P on C's site with added H near the interface of SiO2 on 4H-SiC(11-20), 2.1 Å into the 4H-SiC from interface 1
functional: HISS
remark: one site in one model; a metastable level in HSE06; includes a wider rearrangement of the stack; its depth differs with its charge; the same calculation in HSE06 missed its lab check
E_t − E_v (+2/+1), 4H-SiC: 1.44 eV